[r2SCAN] AlCuFe (P4/nmm, tetragonal) (remark: not an altermagnet): spin polarisation of the current along its most favourable direction = 0.00 %, largest altermagnetic band splitting = 0.00 eV, avg. altermagnetic splitting ΔE_avg = 0.000 eV
[HSE06] Cu2GaAlS4 (I-4): calculated smallest direct band-gap energy Eg,dir = 2.61 eV, mass density = 3.88 g cm⁻³, decomposition energy (negative if stable) = 1 meV per atom
[AFQMC on cohesion (with the RPA's size correction)] LiRb2AsO4 (Cmc21, orthorhombic): auxiliary-field QMC cohesive energy E_coh = 4.15 eV atom⁻¹, correlation share of E_coh = 44 %
[r2SCAN] La6Ir2O (P21/c): volume = 27.7 Å³ per atom
[r2SCAN] isoferroplatinum (Pt3Fe): calculated bandgap = 0.00 eV
[HSE06] Ag2PS3 (P212121): E (HSE06) = 24 GPa, shear modulus = 9 GPa, bulk modulus (K) = 24 GPa, minimum shear modulus = 5.1 GPa, fraction of the volume contraction along the least compressible direction = 11.3 %
[PBE0] Cd3Al2Si3O12 (Ia-3d): calculated bandgap = 5.70 eV
[r2SCAN] hexagonal MnSb(10-11) slab: γ_surf = 0.79 J m⁻²
[r2SCAN] Co5Li2GeB2 (P4/mbm, tetragonal): mass density = 6.58 g cm⁻³, decomposition energy (negative if stable) = 144 meV per atom, atomization energy per atom = 4.39 eV atom⁻¹, density of states at the Fermi energy = 0.34 per eV per atom
[r2SCAN] PbAg2P2O7 (P-1, triclinic): shear modulus = 11 GPa, Young's modulus of elasticity = 31 GPa
[r2SCAN] BaPtH6 (R-3m): volume = 11.9 Å³ per atom
[r2SCAN] double perovskite NbScBa2O6: volume = 14.0 Å³ per atom